Calculated properties

r2SCAN+U predicts that Cr3O8 [P-3] (remark: the magnetic order is undecided) has a maximum local magnetic moment of 1.68 Bohr magnetons, a μ_0M_s of 0.15 T and a ferromagnetic stabilization energy relative to the lowest competing magnetic order of 0.0 meV per magnetic atom.

DFT (PBEsol) gives Li4Co4RuSi [P2/m] a maximum local magnetic moment of 1.20 Bohr magnetons, a μ_0M_s of 0.49 T and a magnitude of the spin polarisation of the Fermi-level density of states of 60 %.

r2SCAN+U predicts that FePbCs2I5F [Cm] has a maximum local magnetic moment of 3.26 Bohr magnetons, a μ_0M_s of 0.00 T and a ferromagnetic stabilization energy relative to the lowest competing magnetic order of -3.6 meV per magnetic atom.

r2SCAN meta-GGA gives MnReGe2 [P21] a maximum local magnetic moment of 3.16 Bohr magnetons, a μ_0M_s of 0.00 T, a magnitude of the spin polarisation of the Fermi-level density of states of 0.00 % and a ferromagnetic stabilization energy relative to the lowest competing magnetic order of -21 meV per magnetic atom.

r2SCAN meta-GGA gives infinite-layer CuCaO2 a maximum local magnetic moment of 0.47 Bohr magnetons, a μ_0M_s of 0.00 T and a ferromagnetic stabilization energy relative to the lowest competing magnetic order of -40 meV per magnetic atom. In experiments on it, the ordered moment is 0.51 μB (for Cu).

HSE06 hybrid DFT gives RuZrO4 [I41md] a maximum local magnetic moment of 1.16 Bohr magnetons, a μ_0M_s of 0.00 T and a ferromagnetic stabilization energy relative to the lowest competing magnetic order of -85 meV per magnetic atom.

r2SCAN meta-GGA predicts that ZrScN [R3m] has a maximum local magnetic moment of 0.11 Bohr magnetons, a μ_0M_s of 0.02 T and a magnitude of the spin polarisation of the Fermi-level density of states of 46 %.

r2SCAN+U gives Cu6LuO8 [Pm-3] (remark: the magnetic order is undecided) a maximum local magnetic moment of 0.58 Bohr magnetons, a μ_0M_s of 0.00 T, a magnitude of the spin polarisation of the Fermi-level density of states of 0.00 % and a ferromagnetic stabilization energy relative to the lowest competing magnetic order of -26 meV per magnetic atom.

r2SCAN+rVV10 gives MnBe2Sb [P3m1] a maximum local magnetic moment of 3.53 Bohr magnetons, a μ_0M_s of 0.00 T and a magnitude of the spin polarisation of the Fermi-level density of states of 11 %.

r2SCAN meta-GGA predicts that TiAl [Pmma] has a maximum local magnetic moment of 0.72 Bohr magnetons, a μ_0M_s of 0.00 T, a magnitude of the spin polarisation of the Fermi-level density of states of 0.00 % and a ferromagnetic stabilization energy relative to the lowest competing magnetic order of -24.3 meV per magnetic atom.

r2SCAN+rVV10 gives 2H-niobium ditelluride (remark: the magnetic order is undecided) a maximum local magnetic moment of 0.59 Bohr magnetons, a μ_0M_s of 0.00 T, a magnitude of the spin polarisation of the Fermi-level density of states of 0.00 % and a ferromagnetic stabilization energy relative to the lowest competing magnetic order of -0.8 meV per magnetic atom.

r2SCAN meta-GGA predicts that Ni2FeCr [P4/mmm] has a maximum local magnetic moment of 2.89 Bohr magnetons, a μ_0M_s of 0.03 T, a magnitude of the spin polarisation of the Fermi-level density of states of 84 % and a ferromagnetic stabilization energy relative to the lowest competing magnetic order of -381 meV per magnetic atom.